Calculated properties

Crystal	Space group	Theory	Result
hexagonal Ca3IrN3	#176	r²SCAN	DOS at EF with SOC 0.48 per eV per atom; atomization energy per atom with SOC 4.65 eV atom⁻¹
orthorhombic LaAu2In4	#62	r²SCAN	DOS at EF with SOC 0.31 per eV per atom
orthorhombic Hf3Mn2Co	#47	r²SCAN	DOS at EF with SOC 0.61 per eV per atom; atomization energy per atom with SOC 5.01 eV atom⁻¹
tetragonal URhPO	#129	r²SCAN	DOS at EF with SOC 0.58 per eV per atom
rhombohedral Ba12IrPd6	#148	r²SCAN	DOS at EF with SOC 0.71 per eV per atom
Sc4Hf2Zr	Immm	r²SCAN	DOS at EF with SOC 0.83 per eV per atom; atomization energy per atom with SOC 4.76 eV atom⁻¹
cubic HfAg2Zn	#225	r²SCAN	DOS at EF with SOC 0.35 per eV per atom
tetragonal Ta5NbMo4	#123	r²SCAN	DOS at EF with SOC 0.84 per eV per atom
tetragonal HfPSe	#129	r²SCAN+rVV10	DOS at EF with SOC 0.24 per eV per atom
tetragonal Pt5SnP	#123	r²SCAN	DOS at EF with SOC 0.37 per eV per atom
Ba4La3YTe8	R-3m	r²SCAN+rVV10	DOS at EF with SOC 0.48 per eV per atom
monoclinic AgAu2Zn6	#12	r²SCAN	DOS at EF with SOC 0.28 per eV per atom
tetragonal Nb5RuIr4	#123	r²SCAN	DOS at EF with SOC 0.86 per eV per atom; atomization energy per atom with SOC 6.83 eV atom⁻¹
cubic V6IrSi	#200	r²SCAN	DOS at EF with SOC 1.02 per eV per atom; atomization energy per atom with SOC 5.38 eV atom⁻¹
CaRh4Sb12	Im-3	r²SCAN	DOS at EF with SOC 0.35 per eV per atom
Y5HfSb6	C2/m	r²SCAN+rVV10	DOS at EF with SOC 0.22 per eV per atom
orthorhombic ThVB4	#65	r²SCAN	DOS at EF with SOC 0.09 per eV per atom
monoclinic NbVWMo3	#11	r²SCAN	DOS at EF with SOC 0.50 per eV per atom
monoclinic Ca2In2Bi3	#12	r²SCAN+rVV10	DOS at EF with SOC 0.30 per eV per atom
SrNiPdSb2	P4/nmm	r²SCAN	DOS at EF with SOC 0.52 per eV per atom
orthorhombic Pd8GeBi2	#71	r²SCAN	DOS at EF with SOC 0.42 per eV per atom
tetragonal ScCo2IrB	#123	r²SCAN	DOS at EF with SOC 0.33 per eV per atom; atomization energy per atom with SOC 5.63 eV atom⁻¹
monoclinic YZrPt2	#11	r²SCAN	DOS at EF with SOC 0.65 per eV per atom; atomization energy per atom with SOC 6.23 eV atom⁻¹
tetragonal Y4PtAg3	#123	r²SCAN	DOS at EF with SOC 0.61 per eV per atom